Calculated properties

DFT-PBEsol predicts that the neutral P vacancy (VP) (site 1 of 2) in monoclinic SrZrNi4P4 (C2/m, no. 12) (30-atom cell, from the pure elements) has a defect formation energy of 2.59 eV.